Computed values

[HSE06] hexagonal SrFI (No. 194): computed VBM–CBM gap = 4.80 eV
[rev-vdW-DF2] orthorhombic ZrMoTe4 (No. 31): computed VBM–CBM gap = 0.00 eV
[LDA] monoclinic ordered Al0.25Ga0.75As (No. 8), Cm configuration, 46% heteroatomic pairs: computed VBM–CBM gap = 0.76 eV; vs experimental value: Al0.25Ga0.75As (alloy, F-43m): band gap 1.81 eV (film, 300 K, direct, reflectivity)
[RPBE] Pb2HfTiO6 (I4mm), +2% biaxial strain in the (100) plane: computed VBM–CBM gap = 2.21 eV